Calculated properties

Crystal, Symmetry, Case, Functional, Remark, Result
Mo-site Ti at the symmetric tilt grain boundary with (114) boundary plane and [1-10] tilt axis in C11b MoSi2, -, "replacing the least crowded molybdenum atom, one solute atom for every 0.81 nm²", DFT (r2SCAN), not checked against measurements, E_seg vs. substitutional solute in bulk MoSi2 (E_seg < 0: segregation favored) -0.36 eV
InAlP2 in space group P-4m2 doped to 1.4×10²¹ cm⁻³ with S on the P sublattice (6.25% of sites), -, "ordered-alloy model without spin-orbit coupling, periodic arrangement of neutral dopant atoms, undoped bulk r2SCAN cell dimensions", TASK on r²SCAN geometries, not checked against measurements; the band edge that is followed isn't the host's outermost in this method, calculated bandgap of the undoped material 2.574 eV
freestanding (111)-oriented monoclinic Hf0.5Zr0.5O2 (P21/c) thin film with a thickness of 5 cation layers, -, "alternating planes of hafnium and zirconium, uptake of 3 NH3 per 49 Å² cell on each face", r²SCAN+rVV10, not checked against measurements, "cation interlayer distance d_1,2, counted from the surface and averaged over the two sides of the slab 2.825 Å; cation interlayer distance d_2,3, counted from the surface and averaged over the two sides of the slab 2.830 Å"
cubic indium oxide, -, "C_{O}-Sn_{In}, charge 0, spin 1/2, on the In site with 6 O at a mean 2.18 Å, about C1 symmetry, nucleus: In with 5 O at 2.12 to 2.29 Å and 1 C at 2.40 Å, 2.4 Å from the atom with the most spin", DD-PBE0 on HSE06 geometries, -, CQ(¹¹⁵In) 148 MHz; spin density integrated over the atom's Voronoi cell 0.065 electrons
amorphous In-Ga-Zn oxide (In:Ga:Zn = 1:2:1), -, "Ga atom (bonded to 4 O; to 5 O without the defect; 2.52 Å from the defect) at an O vacancy (charge +2; the missing O was bonded to 2 In, 1 Ga and 1 Zn; nearest metals In at 2.3 Å, In at 2.5 Å, Ga at 2.5 Å, Zn at 2.5 Å and In at 3.3 Å)", DFT (r2SCAN), such values missed their lab check; a learned potential made the glass, C_Q (e²qQ/h) of ⁷¹Ga 13.6 MHz; ηQ 0.66
the aqueous half-reaction [PtCl(OH)5]²⁻ + 2 H⁺ + 2 e⁻ ⇌ [PtCl(OH)3]²⁻ + 2 H2O, -, -, ωB97M-V/SMD//B3LYP-D4 with 12 explicit outer waters, the method's mean absolute error on like measurements is 0.19 V, standard reduction potential vs. SHE 0.90 V
amorphous InZnO_x (In/Zn = 1/5), -, "O atom (neighbours Zn at 1.97 Å (which has 4 O), Zn at 1.98 Å (4 O), Zn at 2.00 Å (3 O), In at 2.14 Å (5 O); 3.66 Å from the defect) at an O vacancy (charge 0; the missing O was bonded to 1 In and 3 Zn; nearest metals Zn at 1.6 Å, Zn at 1.7 Å, In at 2.2 Å, Zn at 2.6 Å and Zn at 3.1 Å)", LAK with a full core hole on r²SCAN geometries, such values missed their lab check; a learned potential made the glass, defect-induced shift of the same atom's O K-edge onset 0.04 eV; change in oxygen K-edge X-ray absorption centroid energy from that of the same atom without the defect 0.34 eV
InGaZnO4 quenched into the amorphous state at 3 K ps⁻¹, -, "In atom (bonded to 6 O; 3.70 Å from the defect) at an O vacancy with one H 4.4 Å away (charge +1; as H on metal; the missing O was bonded to 2 Ga and 1 Zn; the metals nearest to the vacant site are Ga at 1.8 Å, Ga at 2.0 Å, Zn at 2.7 Å, Zn at 2.9 Å and Zn at 3.2 Å)", DFT (r2SCAN), "not checked against measurements; a learned potential made the glass; without the cell's charged background, about 0.2 eV higher per unit of positive charge; with the core hole its sign may differ", "initial-state In 1s core-level binding energy shift relative to the In average in the defect-free film 0.17 eV; initial-state contribution to the In 1s binding energy shift, referenced to the same atom with no defect present 0.19 eV"
unpassivated germanium (100) in the p(2×2) tilted-dimer structure, -, "surface Ge atom (bonded to 3 Ge, and to Al of the adsorbate; 0.3 Å below the adsorbate-free surface's top heavy atom) beside intact adsorbed AlMe2Cl, adsorbate coverage of 0.78 per nm²", HSE06 ΔSCF on r²SCAN+rVV10 geometries, "its lab check passed, but had no case like this; a 3p hole stands in for the 3d one; at best metastable, as a reacted form is lower", "Ge 3d5/2 BE (vs. E_vac of the adsorbate-free surface, one-point calibration to experiment) 33.57 eV; germanium 3d5/2 core-electron binding energy shift (ΔCEBE) from the same level in the substrate -0.25 eV"
clean Ru(0001) surface, -, "F atom (bonded to Ti, and to Ru of the surface; F-Ti 1.93 Å, F-surface Ru 2.19 Å; one of 2 alike) of intact adsorbed TiF4, adsorbate coverage of 0.99 per nm²", r²SCAN ΔSCF on r²SCAN+rVV10 geometries, "its lab check passed, but had no case like this", "binding energy of the F 1s photoemission line (zero at the Fermi level, calibrated using one measured line) 683.74 eV"
α-cristobalite SiO2(101) with 4.9 single silanols per nm², -, "band of the rock of CH3 bonded to N (mixed with the antisymmetric deformation of CH3 bonded to N; the highest in wavenumber of 3 such; 3 modes per cell) at the reacting site after the step Zn-O-H* + Hf(NMe2)4 → Zn-O-Hf(NMe2)3* + HNMe2 (earlier: ZnMe2 binds at O-H and loses Me as CH4, then H2O replaces the grafted group's Me with OH, releasing CH4), 1.6 nm² cell", rev-vdW-DF2, such values missed their lab check in r2SCAN+rVV10; the product may have lower forms, intensity-weighted band center in the harmonic approximation 1237 cm⁻¹
monolayer WSe2 capped with amorphous HfO2, -, W atom (bonded to 1 H at 2.03 Å and 5 Se at 2.49 to 2.53 Å; bonded to the added H; 3.1 Å into the monolayer WSe2 from the other interface) at a Se vacancy with added 2 H (charge +2; 1.3 Å into the monolayer WSe2 from the interface) in a stack, r²SCAN ΔSCF on HSE06+D3(BJ) geometries, atoms' shifts narrowly missed their lab check; one small model of the interface, "W 4f core-level binding energy shift, referenced to the mean line inside monolayer WSe2 without the defect 0.69 eV"
cubic Y2O3, Ia-3, "Cu on Y's site, on the Y site with 6 O neighbours at a mean 2.28 Å, net spin 1 μB at charge +1 and 2 μB at charge 0, in a metastable form at charge 0", hybrid DFT (HSE06), -, (+/0) CTL above the VBM 1.04 eV; (+/0) CTL below the CBM 4.61 eV
"initially bare amorphous HfO2, then modified (added HBr: 7.5 per nm²)", -, "recoil ejection of HfBr3 from the surface, kick along the outward normal to the group HfBr3 as a whole, which has 2 Hf-Br and 1 Hf-O bonds to the surface and whose Hf lies 1.29 Å below the highest atom, 1.19 nm² cell at 0 K", PBEsol on r²SCAN geometries, not checked against measurements; a learned potential made the glass, frozen-geometry removal energy E_rem of neutral HfBr3 6.84 eV
"HfS2, P-3m1 phase, with 1.04% of S replaced by As (3.1 × 10^20 cm^-3)", -, "bulk layered material, ordered neutral dopants, lattice constants fixed at pristine r2SCAN+rVV10 values, SOC neglected", LAK on r²SCAN+rVV10 geometries, not checked against measurements; the valence band edge is ill-defined, calculated majority-spin in-gap impurity band centroid above the valence band edge 0.05 eV; calculated minimum energy E_min of the impurity-derived majority-spin gap states (vs. VBM) 0.00 eV; calculated energy from the top of the valence band to the top of the majority-spin impurity band within the bandgap 0.13 eV; occupied fraction of the impurity-derived majority-spin gap states 100 %; degree of localisation on As of the majority-spin impurity band in the gap 20 %; contribution of the atoms neighboring As to the majority-spin in-gap impurity band 10 %
the aqueous cleavage of the Si-O bond of SiH2(SiH3)-OH (a cluster model of silicon) by F⁻, -, "3 further explicit waters, etchant at 1 mol/L, associative path", ωB97M-V/C-PCM//B3LYP-D4, "this method missed its lab check; the change with temperature is unreliable; rough, as its top isn't a saddle", base-10 logarithm of the per-bond Eyring rate in s⁻¹ at 80 °C and an etchant concentration of 1 mol L⁻¹ -2.3
splitting of surface-bound SiH4 into adsorbed SiH3 and one hydrogen adatom on the silicon-terminated (10-12) face of TaSi2 precovered with 6.5 iodine atoms per square nanometer, -, in-plane cell area 1.53 nm², harmonic transition-state theory on optB88-vdW//rev-vdW-DF2, "the same calculation in rev-vdW-DF2 missed its lab check on clean surfaces' barriers; the surface itself rearranges; an adsorbed state may be short-lived; the barrier may be far too high, as the path may not begin at the reactant's lowest pose; the layer rearranges into a higher form than its reference, and a lower one may exist; the search may have missed a lower arrangement of the layer; getting through the layer probably has a higher barrier", base-10 logarithm of the forward reaction rate constant in s⁻¹ at 200 °C -2.3; base-10 logarithm of the forward reaction rate constant in s⁻¹ at 300 °C -0.2; base-10 logarithm of the forward reaction rate constant in s⁻¹ at 400 °C 1.3
the reaction CH3* → CH2* + H* on Mo(321) precovered with 7.2 CH3 per nm², -, 1.11 nm² cell, harmonic transition-state theory on rev-vdW-DF2, this method missed its lab check on clean surfaces' barriers; the search may have missed a lower arrangement of the layer, "base-10 logarithm of the forward reaction rate constant in s⁻¹ at 200 °C 9.9; base-10 logarithm of the forward reaction rate constant in s⁻¹ at 300 °C 10.5; base-10 logarithm of the forward reaction rate constant in s⁻¹ at 400 °C 10.9; log10 of the reverse rate constant in s⁻¹ at 300 °C, per site at unit coverages 4.8"
W (tungsten), Im-3m, "kink in a ledge lying along [1-11] on the (110) surface plane, unreconstructed kinked (15 10 -3) surface with 8.8 Å terraces and a kink every 10.0 Å, mean over W sites with CN = 12 (r_cut = 3.28 Å)", DFT-PBEsol, -, "displacement u⊥ from the bulk lattice site (normal to the vicinal plane, positive outwards) 0.04 Å; mean bond strain with respect to the bulk crystal -0.3 %; centre of the occupied d band (εd − EF) -2.66 eV"
rutile GeO2, P42/mnm, "Ga on Ge's site next to Si on Ge's site, charge 0, spin 1/2, about Cs symmetry, nucleus: Ga with 6 O at 1.89 to 2.08 Å, part of the defect, 2.08 Å from the atom with the most spin", hybrid DFT (HSE06), the isotropic part lacks core polarization, smallest-magnitude principal value of the ⁶⁹Ga hyperfine tensor -29.4 MHz; intermediate-magnitude principal value of the ⁶⁹Ga hyperfine tensor -30.2 MHz; ⁶⁹Ga principal hyperfine coupling constant (largest in magnitude) -31.6 MHz
4H-silicon carbide, P63mc, "Ga_{Si}-V_{Si}, hk configuration on Si sites, total magnetic moment 3 μ_B for q = -2 and 2 μ_B for q = -3", hybrid DFT (HSE06), "the spin is unsure; the pair isn't bound at some charges; the carrier changes its orbital on the way; from an extrapolated curve; such barriers missed their lab check, and real ones can be far lower", "classical electron-capture energy barrier from the crossing of the configuration-coordinate curves, initial charge -2 0.02 eV"
interstitial O near the interface of amorphous HfO2 on amorphous In3GaZn2O8, -, "1.4 Å into the amorphous HfO2 from interface 2, bonded to 2 Hf + 1 O at charge 0, bonded to 2 Hf + 1 Zn at charge -2, Fermi level at the VBM of amorphous In3GaZn2O8, against O2 molecules", DFT (r2SCAN), one site in one model; not checked against measurements, defect formation energy E_f for q = 0 0.59 eV
Cr_1 on Rh(111), -, -, DFT-PBEsol, the same calculation in r2SCAN+rVV10 missed its lab check on barriers; functionals disagree on its spin, "ΔE_hop, easy direction 0.178 eV"
Ti5Si3 (pentatitanium trisilicide), P63/mcm, "Cl_{i}-V_{Ti}, V_Ti(6g)", RPBE + defect scattering theory, "not checked against measurements; only the initial slope, as a whole at.% may add far less", "Δρ0,avg/c in the dilute limit 79.2 μΩ cm per at.%"
"thermal atomic layer deposition of Mo3Si from MoCl5, followed by Si2Cl6 and then H2, on the Si-terminated Mo3Si(110) surface", -, "doses: 10 Pa for 2 s then 100 Pa for 10 s then 100 Pa for 10 s, with 5 s purges", a mean-field microkinetic model on rev-vdW-DF2 (worse than guessing on published processes), "this model missed its lab check; some by-products' volatility is assumed; no growth of Mo3Si; that may be false, as this functional puts deposition too far uphill; the amount may depend on the film's assumed reach; not yet steady", net Mo deposition per ALD cycle at 300 °C -0.024 atoms/nm²; net Si deposition per ALD cycle at 300 °C -0.0078 atoms/nm²
bare zinc-blende ZnS(110), -, "C atom (bonded to 3 H and O) of intact adsorbed MeOH, coverage 0.82 per nm²", r²SCAN ΔSCF on r²SCAN+rVV10 geometries, not checked against measurements, BE(C 1s) − BE(1s of C bonded to 3 H and O in gaseous MeOH) -0.42 eV; initial-state part of the C 1s shift (relative to C bonded to 3 H and O in gaseous MeOH) 1.14 eV; final-state (screening) part of the C 1s shift (relative to C bonded to 3 H and O in gaseous MeOH) -1.56 eV
formation of ZrCl3 and GeH3Cl from ZrCl4 and GeH3 via gas-phase abstraction, -, -, transition-state theory with Eckart tunneling on PW6B95-D3(BJ)//ωB97X-D3(BJ), not checked against measurements, log10(k∞/cm³ molecule⁻¹ s⁻¹) at 100 °C -19.1; log10(k∞/cm³ molecule⁻¹ s⁻¹) at 200 °C -17.8; log10(k∞/cm³ molecule⁻¹ s⁻¹) at 300 °C -17.0; log10(k∞/cm³ molecule⁻¹ s⁻¹) at 400 °C -16.4
"transfer of one chlorine atom from Al(CH3)2Cl* to the surface, leaving Al(CH3)2*, on NiAl(110) (Al/Ni-terminated, 7.5 preadsorbed CH3/nm²)", -, in-plane cell area 0.94 nm², rev-vdW-DF2, "the layer has a lower arrangement that the search missed; the barrier may be far too high, as the path may not begin at the reactant's lowest pose; the layer rearranges into a higher form than its reference, and a lower one may exist", "d(Al–Cl) at the transition state for the bond being cleaved 3.03 Å; absolute value of the transition-state imaginary frequency, frozen slab 42 cm⁻¹; net Bader charge of the adsorbate at the transition state -0.21 e; ZPE difference between transition state and initial state 0.03 eV"
cubic gallium arsenide, -, "Ni_{Ga} defect, 1×10^20 uncharged defects per cm³, each with 3 unpaired electrons", PBEsol (partly with r²SCAN force constants) + T-matrix and Boltzmann transport, "the same calculation in r2SCAN missed its lab check; leaves out scattering by the defect's spin or reorientation; from a small supercell, whose images affect the defect strongly; sensitive to a small gap between the defect's levels", lattice thermal conductivity κL at 200 K 42.9 W/mK; lattice thermal conductivity κL at 400 K 21.6 W/mK; lattice thermal conductivity κL at 600 K 14.1 W/mK
m-zirconia, -, "Au_{Zr} defect, net magnetization 1 μB (q = -2), 0 μB (q = -3), metastable geometry for q = -3", HISS, -, ΔQ in the one-dimensional configuration coordinate diagram (-2/-3) 4.57 amu^½ Å; maximum displacement of any atom between the q = -2 and q = -3 geometries 0.39 Å
Cu diffusion along the coincidence interface of Al(111) with N-terminated TiN(111), -, "matched at 13:12 surface cells, rotated by 16.1°, TiN strained by -1.7% and -1.7%", DFT-PBEsol, the same calculation in r2SCAN missed its lab check; an idealized interface; the clean interface may be only metastable, segregation energy referenced to the solute's lowest-energy site in bulk Al (negative values favor segregation) -0.27 eV
amorphous InZnO_x (In/Zn = 1/1), -, "O atom (bonded to 3 In and 1 Zn; 3.55 Å from the defect) at an O vacancy holding one H (charge -1; as H on metal; the missing O was bonded to 1 In and 3 Zn; nearest metals Zn at 2.2 Å, Zn at 2.2 Å, Zn at 2.2 Å, In at 2.3 Å and Zn at 2.7 Å)", DFT (r2SCAN), "not checked against measurements; a learned potential made the glass; it may ionize in a larger cell; metals trap two of the electrons, and in HSE06 such forms are almost never as stable as charge +1; without the cell's charged background, about 0.2 eV higher per unit of positive charge; with the core hole its sign may differ", "initial-state O 1s core-level binding energy shift relative to the O average in the defect-free film -0.01 eV; initial-state contribution to the O 1s binding energy shift, referenced to the same atom with no defect present -0.05 eV"